Cu_4 cluster on W(110) with a 1/2 ML (2×1) O overlayer in threefold hollows, energetically best mounded or standing shape by r2SCAN+rVV10 => shortest Cu-Cu distance within the cluster 2.30 Å, shortest distance to a surface W atom 2.52 Å, net Bader charge on the cluster -0.17 e, net Hirshfeld spin moment on the cluster 0.0 μB, adhesion energy against the free cluster frozen in this shape (positive if bound) 7.00 eV